crystal, space group, functional, softest optical mode frequency at q = 0 (negative if unstable) [1/cm]
titanium monotelluride, No. 109, LDA, 115.7